Simulation summary

When the reaction Ta(NMe2)5 → C10H29N5Ta* + H* (by C-H scission, with the H going to the surface's N; Ta(NMe2)5 = pentakis(dimethylamido)tantalum) on pristine TiN(100) (supercell area of 1.16 nm²) is calculated with r2SCAN+rVV10 (remark: crowded by its periodic images), the Bader atomic charge of the Ti atom taking part in the reaction, at the transition state is 1.82 e, the Bader atomic charge of the N atom taking part in the reaction, at the transition state is -1.72 e, the Bader atomic charge of the C atom taking part in the reaction, at the transition state is 0.01 e and the Bader atomic charge of the H atom taking part in the reaction, at the transition state is 0.32 e.